{"formula": "CdPbTe2", "sg": "R3m", "xc": "DFT-PBEsol", "remark": "without LO-TO splitting", "maximum zone-center phonon frequency (no LO-TO splitting) [cm-1]": 151}